Computed values

WSnSe4 [P-6m2], +1.2% biaxial strain parallel to (0001) | rev-vdW-DF2 | D(E) averaged from about 0.2 eV below to about 0.2 eV above EF: 0.302 states/eV per atom | average in-plane stress (tensile positive): 1.364 GPa
TaReS4 [P-6m2] | PBE+D3(BJ) | D(E) averaged from about 0.2 eV below to about 0.2 eV above EF: 0.675 states/eV per atom | DOS spin polarization near EF: 10.71 % | largest on-site spin moment: 0.262 Bohr magnetons
Sn2STe3 [P3m1], on the lattice of Mo2STe3 | PBE | D(E) averaged from about 0.2 eV below to about 0.2 eV above EF: 0.627 states/eV per atom
B2 TiRu [Pm-3m] | PBE | D(E) averaged from about 0.2 eV below to about 0.2 eV above EF: 0.259 states/eV per atom | average band velocity magnitude at EF: 7.054 10⁵ m/s | direction-averaged Drude plasma frequency: 4.766 eV | ⟨ρλ⟩ (orientational average): 15.22 10⁻¹⁶ Ω m²
RuCo2Ag [P3m1] | PBE | D(E) averaged from about 0.2 eV below to about 0.2 eV above EF: 0.970 states/eV per atom | average band velocity magnitude at EF: 3.073 10⁵ m/s | DOS spin polarization near EF: -9.16 % | largest on-site spin moment: 1.738 Bohr magnetons | direction-averaged Drude plasma frequency: 5.223 eV | ωp (basal plane): 5.879 eV
Ca2Ag3Ga3 [Pm], -1.5% biaxial strain parallel to (010) | PBEsol | D(E) averaged from about 0.2 eV below to about 0.2 eV above EF: 0.471 states/eV per atom
VReSTe3 [P3m1], pressurized to 4 GPa | PBE+D3(BJ) | D(E) averaged from about 0.2 eV below to about 0.2 eV above EF: 0.604 states/eV per atom
HfTiN2 [P-6m2], -3% biaxial strain parallel to (11-20) | PBEsol | D(E) averaged from about 0.2 eV below to about 0.2 eV above EF: 0.225 states/eV per atom | E_strain: 39.72 meV atom⁻¹ | average in-plane stress (tensile positive): -21.14 GPa
Cs2HgInBr6 [Fm-3m], pressurized to 1.5 GPa | PBEsol | D(E) averaged from about 0.2 eV below to about 0.2 eV above EF: 0.101 states/eV per atom
orthorhombic MoB | rSCAN | D(E) averaged from about 0.2 eV below to about 0.2 eV above EF: 0.423 states/eV per atom | average band velocity magnitude at EF: 6.034 10⁵ m/s
Si4GeC3 [P-43m] | r2SCAN (remark: doubtful) | D(E) averaged from about 0.2 eV below to about 0.2 eV above EF: 0.085 states/eV per atom
WMo [Amm2], +1.5% strain along the [010] axis, no transverse cell relaxation | PBEsol | D(E) averaged from about 0.2 eV below to about 0.2 eV above EF: 0.538 states/eV per atom | E_strain: 5.272 meV atom⁻¹ | applied uniaxial stress (σ > 0 for tension): 7.418 GPa
ScZrH4 [R-3m], on the lattice of ScTiH4 | PBEsol | D(E) averaged from about 0.2 eV below to about 0.2 eV above EF: 0.216 states/eV per atom
WN [I4/mmm], +2.4% biaxial strain parallel to (001) | PBEsol | D(E) averaged from about 0.2 eV below to about 0.2 eV above EF: 0.530 states/eV per atom
YRe2SiC [Cmcm], +1.5% uniaxial strain along [001] | r2SCAN | D(E) averaged from about 0.2 eV below to about 0.2 eV above EF: 0.453 states/eV per atom | E_strain: 2.472 meV atom⁻¹ | applied uniaxial stress (σ > 0 for tension): 3.333 GPa
MgLa2Ni2 [P4/mbm], +1% biaxial strain parallel to (001) | PBE (remark: doubtful) | D(E) averaged from about 0.2 eV below to about 0.2 eV above EF: 0.788 states/eV per atom
ZrWSi [P-62m] | PBE | D(E) averaged from about 0.2 eV below to about 0.2 eV above EF: 0.993 states/eV per atom
WC-type CrC | PBEsol | D(E) averaged from about 0.2 eV below to about 0.2 eV above EF: 0.314 states/eV per atom | average band velocity magnitude at EF: 3.749 10⁵ m/s
Pd4GeSi3 [Pm], +3.6% biaxial (001) strain at constant perpendicular cell length | LAK | D(E) averaged from about 0.2 eV below to about 0.2 eV above EF: 0.230 states/eV per atom
MnCoPdNi [Pmmm], -2% biaxial strain parallel to (100) | LDA | D(E) averaged from about 0.2 eV below to about 0.2 eV above EF: 1.462 states/eV per atom | average band velocity magnitude at EF: 2.154 10⁵ m/s | DOS spin polarization near EF: -8.41 % | largest on-site spin moment: 3.030 Bohr magnetons
Nb3Al5 [Pmmm], +1.5% biaxial strain in the (001) plane | PBEsol | D(E) averaged from about 0.2 eV below to about 0.2 eV above EF: 0.543 states/eV per atom | average in-plane stress (tensile positive): 2.811 GPa
RuCu2Al [R-3m] | PBEsol | D(E) averaged from about 0.2 eV below to about 0.2 eV above EF: 0.624 states/eV per atom
VNF [Cmmm], with the lattice vectors of NbNF | PBE | D(E) averaged from about 0.2 eV below to about 0.2 eV above EF: 0.455 states/eV per atom | DOS spin polarization near EF: 100 % | largest on-site spin moment: 1.631 Bohr magnetons
Ti2AgIn [P4mm] | PBE | D(E) averaged from about 0.2 eV below to about 0.2 eV above EF: 0.990 states/eV per atom | average band velocity magnitude at EF: 2.584 10⁵ m/s